Calculated properties

At the transition-state theory on r2SCAN+rVV10 (no better than guessing on published processes) level, the initial uptake of bis(ethylcyclopentadienyl)ruthenium after the inhibitor diethyl disulfide (100 Pa; a layer with a one-molecule gap in each cell wherever it stays) on bare Ru(0001) vs. methylated a-SiO$_{2}$ as a SiOCH model (2.8 nm⁻² Si-CH$_{3}$, 1.4 nm⁻² OH) (precursor gas at 10 Pa) (remark: this method missed its lab check on sticking probabilities; first steps on ideal surfaces, not a film's selectivity; one patch of a glass that a learned potential made; the limits are for a further step that takes 1 s or no time; the slab may have a lower form; this approach missed its lab check on selectivity; uptake on Ru(0001) is rough; uptake on SiOCH may be too high) shows a lower limit of log_10[R$_{uptake}$(Ru(0001))/R$_{uptake}$(SiOCH)] at 150 °C of 18.8 and an upper bound of log_10(r_Ru(0001)/r_SiOCH), r = uptake rate, at 150 °C of 22.8.

At the r2SCAN+rVV10 level, a C atom (bonded to 2 H and 2 C, and to Mo of the surface) of intact adsorbed butanal on clean (110) surface of molybdenum (adsorbate coverage of 0.89 per nm²) shows a min. C-H bond distance of 1.09 Å, a maximum bond distance r$_{max}$(C–H) of 1.16 Å, a shortest C-C bond distance of 1.51 Å, a longest C-C bond distance of 1.53 Å, a C–Mo bond length to the surface of 2.58 Å and a height above the topmost non-hydrogen atom of the adsorbate-free surface of 2.6 Å.

At the r²SCAN level, a free-standing 0.48 nm diameter [111] nanowire of Cu (Fm-3m) (10 atoms per repeat, 300 K, current along the wire) (remark: not checked against measurements; partly reconstructed from the ideal cut) shows a ballistic-limit conductance (chemical potential shift Δμ = -0.2 eV) of 2.94 G₀, a ballistic-limit conductance (chemical potential shift Δμ = -0.1 eV) of 2.99 G₀, a ballistic-limit conductance (chemical potential shift Δμ = +0.1 eV) of 3.00 G₀ and a ballistic-limit conductance (chemical potential shift Δμ = +0.2 eV) of 2.99 G₀.

According to r2SCAN-D4//ωB97X-D3(BJ), the gas-phase dissociative ionization e⁻ + AcOMe → CH3CO + OCH3⁺ (rearranged) + 2 e⁻ (parent molecule: methyl acetate) has a thermodynamic threshold energy at 0 K of 11.46 eV.